DFT results

Formula, Symmetry, Functional, net magnetic moment μ [Bohr magnetons per atom]
Mn3PtNi2, "Pmma, No. 51", HSE, 2.34